Calculated properties

When wurtzite AlN with 16.7% Er on the cation sublattice (no applied stress, one SQS realization with cell contents Al40Er8N48, uniformly poled (one domain)) is calculated with GGA-PBEsol (remark: the same calculation in r2SCAN+rVV10 missed its lab check), the piezoelectric constant d33 is 11.3 pm/V, the piezoelectric constant d31 is -4.7 pm/V, the piezoelectric constant d15 is -4.0 pm/V and the piezoelectric constant d33,f of a clamped film (along c) is 7.08 pm/V. When a gain peak (mostly the Si-H stretch of SiH bonded to two Cl and O) in the infrared difference spectrum (after less before, reacting groups only, field normal to the surface, 20 cm-1 line width) of the step O-H* + SiHCl3 → O-SiHCl2* + HCl on a-SiO2 terminated by OH at an areal density of 4.1 nm⁻² (simulation cell of 1.5 nm²) is calculated with r²SCAN+rVV10 (remark: not checked against measurements; one small patch, and a learned potential made the glass; the product may have lower forms), the infrared intensity gained (per cell, as that of one line of the same height) is 12 km/mol. When H at an interstitial site neighboring substitutional F on the N site in wurtzite GaN (space group P63mc, no. 186) (charge +1, C1 symmetry, local vibrational mode: the 3rd highest of 4) is calculated with RPBE at r²SCAN's lattice, the harmonic wavenumber (72-site cell, one k-point) is 796 cm-1. When the reaction OH(surface) + HCl(g) → Cl(surface) + H2O(g) on hydroxylated monoclinic HfO2(001) surface bearing 7.6 bridging OH/nm², after 0.9 OH/nm² were substituted by Cl (cell area 1.05 nm²) is calculated with RPBE//r²SCAN+rVV10 (remark: not checked against measurements), the mean reaction energy (from zero up to this coverage) is 0.12 eV. We ran ωB97M-V/SMD//B3LYP-D4 on the H3PO4-aided reaction of Si(NH2)3-NHSi(OH)3 (SiN cluster model) with liquid water to break the Si-N bond (microsolvated by 3 extra waters, 1 mol/L etchant, associative route) (remark: this method missed its lab check; the change with temperature is unreliable; probably overstates the barrier, as another protonated group would leave first; another path, with a much lower barrier, may be taken instead; ωB97M-V's Si-N barriers are far below those from measured etch rates) and found that its Gibbs energy barrier at 80 °C (largest rise from the reactants or any minimum reached first, even off the path) is 85.9 kJ/mol, its log10 of the Eyring rate per bond in s⁻¹ (80 °C, 1 mol/L of etchant) is 0.2, its Gibbs energy barrier at 160 °C (largest rise from the reactants or any minimum reached first, even off the path) is 85.3 kJ/mol and its log10 of the Eyring rate per bond in s⁻¹ (160 °C, 1 mol/L of etchant) is 2.7. We ran LC-ωPBE-D3(BJ)/SMD//B3LYP-D4 on OH⁻ attack on a Sc(OH)F(H2O)-OSc(OH)2(H2O) cluster representing Sc2O3 with Sc–O bond rupture in aqueous medium (reactants plus 3 explicit H2O, etchant conc. 1 M, hydrolysis route) (remark: this method missed its lab check; the metal has fewer neighbors than in many solids, so may react far more easily than its film; the metal may hold too few waters; ωB97M-V's barriers on metals are below measured ones; forms with a further bridge, which can be much lower, were left out) and found that its Gibbs energy barrier at 25 °C (largest rise from the reactants or any minimum reached first) is 44.3 kJ/mol and its log10 of the Eyring rate per bond in s⁻¹ (25 °C, 1 mol/L of etchant) is 5.0. When the reaction Ru(tmm)(CO)3 → Ru(tmm)(CO)2* + CO* (Ru(tmm)(CO)3 = tricarbonyl(trimethylenemethane)ruthenium) at a full inhibitor layer of aniline (bound by aniline → C6H6N* + ½ H2; 2.0 per nm²) on bare Co(0001) surface (1.47 nm² supercell, gas pressure 10 Pa) is calculated with transition-state theory on rev-vdW-DF2//r²SCAN+rVV10 (remark: not checked against measurements; from a constrained structure, not a true saddle; the inhibitors move aside, over an unknown barrier; the top may be a constrained point on the way into the layer; with estimated vibrations), the log10 of the net rate per site in s⁻¹, ignoring competing reactions (150 °C) is -5.3, the log10 of the net rate per site in s⁻¹, ignoring competing reactions (250 °C) is -4.6 and the log10 of the net rate per site in s⁻¹, ignoring competing reactions (350 °C) is -4.1. When P adatoms on the Si-terminated (011) surface of MnP-type RhSi (axes b < a < c) (A = 1.58 nm²) is calculated with rev-vdW-DF2 (remark: not checked against measurements; lies above a mixture of thinner and denser layers in rev-vdW-DF2), the mean formation energy per adsorbate (5.1 per nm², against PH3(g) and H2(g)) is -0.75 eV. We ran r²SCAN on a free-standing 0.81 nm diameter [010] nanowire of TiSi2 (space group Fddd) (with a the shortest axis and c the longest, 30 atoms per repeat, as Ti10Si20, 300 K, current along the wire) (remark: not checked against measurements; partly reconstructed from the ideal cut; magnetic here, unlike the bulk, perhaps spuriously; functionals differ widely on its moments) and found that its ballistic conductance is 1.42 G₀, its ballistic conductance per cross-sectional area is 0.216 ×10¹⁵ S/m², its ratio to the bulk's ballistic conductance per area is 0.363, its ratio to the bulk's conductivity (at the same constant relaxation time) is 0.161 and its share of the ballistic conductance in the majority spin channel is 33 %. When interstitial F (F_i) diffusion in Pt (space group Fm-3m, no. 225) (rate-limiting transition state for 3D diffusion, F adjacent to 4 Pt) is calculated with r²SCAN (remark: run without spin, though r2SCAN would give the crystal moments; rough, from a coarse k-mesh), the relaxation volume is 17.2 Å³. When mode I cleavage on (100) in NiSi (space group Pnma, no. 62) (MnP-type structure, axes b < a < c, cut between atomic planes 0.87 Å apart, with Ni outermost on one side and Si on the other) is calculated with PBEsol on rescaled r²SCAN geometries (remark: not checked against measurements; may be of another magnetic state), the relaxed work of separation (both faces together, in the 1×1 cell) is 4.92 J/m². We ran r²SCAN on the O atom (of those within 4 Å) whose 1s level changes most at an O vacancy (charge +2) in amorphous In-Ga-Zn oxide (In:Ga:Zn = 2:1:3) (remark: such values missed their lab check; a learned potential made the glass; some sites include a lasting rearrangement of the glass) and found that its size of the quadrupole coupling C_Q of ¹⁷O (mean over 8 sites) is 2.29 MHz, its size of the quadrupole coupling C_Q of ¹⁷O (lowest of 8 sites) is 1.38 MHz, its size of the quadrupole coupling C_Q of ¹⁷O (highest of 8 sites) is 4.36 MHz and its scatter (1σ) of the size of the quadrupole coupling C_Q of ¹⁷O (over 8 sites) is 1.05 MHz.